1. ZrAg3NaSe2S2 in Cmm2: HSE theoretical E_gap 2.2 eV
2. PbSn2Cd2Te5 in I4mm: HSE theoretical E_gap 0.0 eV
3. GaAlS2Te in Pmm2, strained +1.5% in shear between [100] and [001]: SCAN0 theoretical E_gap 4.1 eV
4. CuCoO4 in I41md, 16 GPa: HSE theoretical E_gap 0.0 eV
5. TaWV2GeSi in Pm: GGA-PBEsol theoretical E_gap 0.0 eV
6. TaRbBr6 in R-3m, with the lattice vectors of RbTaCl6: HSEsol theoretical E_gap 2.4 eV
7. CsK2I3 in P-3m1: HSE theoretical E_gap 4.8 eV
8. C30H20 in P-1, 1 GPa: HISS theoretical E_gap 2.2 eV
9. SiGeO4 in I-4: HSE theoretical E_gap 6.8 eV
10. Ag3NbP2Cl2 in Fmm2: LDA theoretical E_gap 0.0 eV
11. Al2TeO6 in P-31m, (11-20)-plane biaxial strain: +1.5%: HSE theoretical E_gap 3.5 eV
12. ZnCd3S2Te2 in R3m, (0001)-plane biaxial strain: -1%: TASK theoretical E_gap 1.3 eV
13. Mo2Ta5 in R-3m: rSCAN theoretical E_gap 0.0 eV
14. Al7Mo6 in R-3m, uniaxial strain ∥ [0001]: -2%: GGA-PBEsol theoretical E_gap 0.0 eV
15. Ag4Ni in Immm, with the lattice vectors of AuAg4: optPBE-vdW theoretical E_gap 0.0 eV
16. Sn3Pb5O8 in Cm: GW (G₀W₀@r2SCAN) theoretical E_gap 2.4 eV
17. SnTiLi8O8 in Amm2: evGW0@PBEsol theoretical E_gap 6.1 eV
18. V2U in Fd-3m, uniaxial strain ∥ [001]: +3%: HISS theoretical E_gap 0.0 eV
19. TaNb2SiGe5 in C2, (001)-plane biaxial strain: +2.4%: HSE theoretical E_gap 0.0 eV
20. NiPdF6 in R-3, up-up-down-down magnetic structure: r2SCAN0 theoretical E_gap 3.9 eV
21. La7O5F11 in C2: HSE theoretical E_gap 6.8 eV
22. PbCaK2I6 in Fm-3m: DD-r2SCANH theoretical E_gap 4.9 eV
23. AlGaBAs3 in Cm: HSE theoretical E_gap 1.4 eV
24. A15 V3Pt in Pm-3n: HSE theoretical E_gap 0.0 eV; vs experimental value: band gap = 0 eV (A15, a metal, no gap)